## hexagonal Lu₃Pd₂PtPb₃ in P6̄2m, No. 189
r²SCAN, for the best-conducting or the mean polarisation results
first plasmon energy Ep (best-conducting or mean polarisation): 13.53 eV

## trigonal K₂Ag₃BH₄ in P3̄, No. 147
r²SCAN+rVV10, for the best-conducting or the mean polarisation results
first plasmon energy Ep (best-conducting or mean polarisation): 3.00 eV

## tetragonal YNi₂Ge₂ in I4/mmm, No. 139
r²SCAN, for the best-conducting or the mean polarisation results
remark: above a zero of ε1 at 1.94 eV that is too damped to count
first plasmon energy Ep (best-conducting or mean polarisation): 17.04 eV

## tetragonal PdTeBr in P4₂/mmc, No. 131
r²SCAN+rVV10, for the best-conducting or the mean polarisation results
first plasmon energy Ep (best-conducting or mean polarisation): 4.00 eV

## tetragonal ordered K₀.₅Na₀.₅Bi in P4/mmm, No. 123
r²SCAN+rVV10, for the best-conducting or the mean polarisation results
first plasmon energy Ep (best-conducting or mean polarisation): 3.67 eV

## orthorhombic CaNiIn₂ in Cmcm, No. 63
r²SCAN, for the best-conducting or the mean polarisation results
first plasmon energy Ep (best-conducting or mean polarisation): 11.94 eV

## Li2Mg4Hf9N14 in R-3m
r²SCAN+rVV10, for the best-conducting or the mean polarisation results
remark: above a zero of ε1 at 0.41 eV that is too damped to count
first plasmon energy Ep (best-conducting or mean polarisation): 21.15 eV

## tetragonal Na₂CaHg in P4mm, No. 99
r²SCAN+rVV10, for the best-conducting or the mean polarisation results
first plasmon energy Ep (best-conducting or mean polarisation): 6.83 eV

## CaCu2P2 in I4/mmm
r²SCAN, for the best-conducting or the mean polarisation results
first plasmon energy Ep (best-conducting or mean polarisation): 17.03 eV

## SrCu in P63/mmc
r²SCAN, for the best-conducting or the mean polarisation results
first plasmon energy Ep (best-conducting or mean polarisation): 5.69 eV

## tetragonal SnSbTe in P4/nmm, No. 129
r²SCAN, for the best-conducting or the mean polarisation results
first plasmon energy Ep (best-conducting or mean polarisation): 5.41 eV

## tetragonal ThTe₄ in P4/nmm, No. 129
r²SCAN, for the best-conducting or the mean polarisation results
first plasmon energy Ep (best-conducting or mean polarisation): 16.57 eV

## Chevrel phase InMo6Se8 in R-3
r²SCAN, for the best-conducting or the mean polarisation results
remark: above a zero of ε1 at 0.55 eV that is too damped to count
first plasmon energy Ep (best-conducting or mean polarisation): 21.56 eV

## tetragonal PtTl₂Bi₂ in P4bm, No. 100
r²SCAN+rVV10, for the best-conducting or the mean polarisation results
first plasmon energy Ep (best-conducting or mean polarisation): 11.23 eV

## cubic CuZnGe in F4̄3m, No. 216, wavelength: 633, thickness: 10
PBEsol, for the best-conducting or the mean polarisation results
remark: above a zero of ε1 at 1.95 eV that is too damped to count
first plasmon energy Ep (best-conducting or mean polarisation): 15.49 eV

## Li2Sr3Hf8N12 in R-3m, wavelength: 633, thickness: 10
r²SCAN, for the best-conducting or the mean polarisation results
first plasmon energy Ep (best-conducting or mean polarisation): 1.93 eV

## rhombohedral Cu₃MgS₈ in R3̄, No. 148
r²SCAN, for the best-conducting or the mean polarisation results
first plasmon energy Ep (best-conducting or mean polarisation): 1.68 eV

## 1T-rhodium ditelluride
r²SCAN, for the best-conducting or the mean polarisation results
first plasmon energy Ep (best-conducting or mean polarisation): 19.03 eV

## trigonal LiBiSb₂ in P3̄m1, No. 164
r²SCAN, for the best-conducting or the mean polarisation results
first plasmon energy Ep (best-conducting or mean polarisation): 5.05 eV

## tetragonal KNa₂Zn₂Sb₄ in P4/nmm, No. 129
r²SCAN, for the best-conducting or the mean polarisation results
first plasmon energy Ep (best-conducting or mean polarisation): 1.99 eV

## rhombohedral CaMgC₃P in R3̄m, No. 166
r²SCAN+rVV10, for the best-conducting or the mean polarisation results
first plasmon energy Ep (best-conducting or mean polarisation): 8.65 eV

## orthorhombic SrCd₃ in Cmcm, No. 63
r²SCAN, for the best-conducting or the mean polarisation results
first plasmon energy Ep (best-conducting or mean polarisation): 8.25 eV

## tetragonal BaAcTe₂F₃ in P4mm, No. 99
r²SCAN+rVV10, for the best-conducting or the mean polarisation results
first plasmon energy Ep (best-conducting or mean polarisation): 3.12 eV

## BaCaGe4 in P6/mmm, wavelength: 800, thickness: 10
PBEsol, for the best-conducting or the mean polarisation results
first plasmon energy Ep (best-conducting or mean polarisation): 11.93 eV

## monoclinic MgZr₂S₄ in P2/m, No. 10, wavelength: 633, thickness: 10
PBEsol, for the best-conducting or the mean polarisation results
first plasmon energy Ep (best-conducting or mean polarisation): 1.66 eV

## HfNbB3 in Cmcm
r²SCAN+rVV10, for the best-conducting or the mean polarisation results
first plasmon energy Ep (best-conducting or mean polarisation): 22.65 eV

## cubic YMg₃Au₄ in Im3̄m, No. 229, wavelength: 633, thickness: 10
PBE, for the best-conducting or the mean polarisation results
first plasmon energy Ep (best-conducting or mean polarisation): 6.91 eV

## cubic IrAlSi in F4̄3m, No. 216
r²SCAN, for the best-conducting or the mean polarisation results
first plasmon energy Ep (best-conducting or mean polarisation): 21.21 eV

## orthorhombic nickel germanide
r²SCAN, for the best-conducting or the mean polarisation results
remark: above a zero of ε1 at 1.14 eV that is too damped to count
first plasmon energy Ep (best-conducting or mean polarisation): 19.00 eV

## hexagonal LuNiP in P6̄m2, No. 187
r²SCAN, for the best-conducting or the mean polarisation results
first plasmon energy Ep (best-conducting or mean polarisation): 17.94 eV

## TlIrO3 in R-3
r²SCAN, for the best-conducting or the mean polarisation results
first plasmon energy Ep (best-conducting or mean polarisation): 9.50 eV

## hexagonal Ba₂PdGe₃ in P6/mmm, No. 191
r²SCAN, for the best-conducting or the mean polarisation results
remark: above a zero of ε1 at 0.51 eV that is too damped to count
first plasmon energy Ep (best-conducting or mean polarisation): 11.28 eV